With TASK, we obtain for a near-interface O vacancy in SiO2/Si3N4 (site in the amorphous Si3N4 film, 0.2 Å off interface 1, CN = 2 (Si)) (remark: one site in one model; the carrier is trapped on other atoms nearby; the same calculation in HSE06 missed its lab check) a transition level above valence band of amorphous Si3N4 (0/-1) of 3.08 eV.